Simulation summary

According to CCSD(T)//ωB97X-D3(BJ), the process AlFCl(g) + e⁻ → AlF(g) + Cl⁺(g) + 2e⁻ (remark: not checked against measurements) has a thermochemical threshold energy at 0 K of 15.75 eV. At the PBE0-D3(BJ)//ωB97X-D3(BJ) level, the dissociation of an isolated InFBr2 molecule into InFBr and Br⁻ upon capture of a free electron (remark: not checked against measurements) shows a thermochemical threshold energy at 0 K of -0.17 eV. According to CCSD(T)//ωB97X-D3(BJ), the gas-phase dissociative ionization e⁻ + tBuBr → CH3CBr(CH2)CH3 + H⁺ + 2 e⁻ (parent molecule: tert-butyl bromide) has a thermochemical threshold energy at 0 K of 17.84 eV. At the B2GP-PLYP-D3(BJ)//ωB97X-D3(BJ) level, the gas-phase dissociative electron attachment e⁻ + GaMe2(GeH3) → GaMe(GeH3)⁻ + CH3 (remark: not checked against measurements) shows a thermochemical threshold energy at 0 K of 1.57 eV. At the B2GP-PLYP-D3(BJ)//ωB97X-D3(BJ) level, the gas-phase dissociative ionization e⁻ + MoCl(OMe) → MoCl + OCH3⁺ (rearranged) + 2 e⁻ (remark: not checked against measurements) shows a thermochemical threshold energy at 0 K of 10.84 eV. According to r²SCAN-D4//ωB97X-D3(BJ), the gas-phase dissociative ionization e⁻ + HfCl(NMe2) → Hf(NMe2)⁺ + Cl + 2 e⁻ (remark: not checked against measurements; the spin-orbit correction may lower a closed shell slightly too much) has a thermochemical threshold energy at 0 K of 11.22 eV. According to r²SCAN-D4//ωB97X-D3(BJ), the gas-phase dissociative ionization e⁻ + Ge(OH)(hfac) → Ge(OH) + hfac⁺ (rearranged) + 2 e⁻ (hfac: hexafluoroacetylacetonato) (remark: not checked against measurements) has a thermochemical threshold energy at 0 K of 14.28 eV. According to CCSD(T)//ωB97X-D3(BJ), the process ICN(g) + e⁻ → CN(g) + I⁺(g) + 2e⁻ (parent molecule: cyanogen iodide) has a thermochemical threshold energy at 0 K of 13.51 eV. According to CCSD(T)//ωB97X-D3(BJ), the gas-phase ion-pair formation e⁻ + WCl3(NH2) → WCl2(NH2)⁺ + Cl⁻ + e⁻ (remark: not checked against measurements; a ground state's spin is unsure) has a thermochemical threshold energy at 0 K of 7.85 eV. At the r²SCAN-D4//ωB97X-D3(BJ) level, e + GaH2Cl → H + GaHCl+ + 2e (dissociative ionization, gas phase) (remark: not checked against measurements) shows a thermochemical threshold energy at 0 K of 10.87 eV. At the B2GP-PLYP-D3(BJ)//ωB97X-D3(BJ) level, the gas-phase dissociative ionization e⁻ + c-C5F10 → C5F9⁺ (SMILES F[C]1C(F)(F)C(F)(F)C(F)(F)C1(F)F) + F + 2 e⁻ (parent molecule: decafluorocyclopentane) (remark: this method's mean absolute error is over its lab check's limit) shows a thermochemical threshold energy at 0 K of 14.80 eV. According to B2GP-PLYP-D3(BJ)//ωB97X-D3(BJ), the formation of the GaF⁺/H⁻ ion pair in electron collisions with free GaHF molecules (remark: not checked against measurements) has a thermochemical threshold energy at 0 K of 10.80 eV.